Calculated properties

1. PbGeSi3 (C2/m): revTPSS (remark: doubtful: it includes the strain energy of another functional's geometry) formation energy 0.2 eV per atom